Computed values

formula	symmetry	method	result
AlCoMnPt	No. 216	MACE-MPA-0 (machine-learned potential)	longitudinal sound velocity v<sub>l</sub> (polycrystalline) 4.929 km s⁻¹; transverse elastic wave velocity in the polycrystal 2.142 km s⁻¹; θ<sub>D</sub> from elastic constants 303.0 K
Hf3MoC4	Cmmm	r2SCAN	formation energy -0.84 eV per atom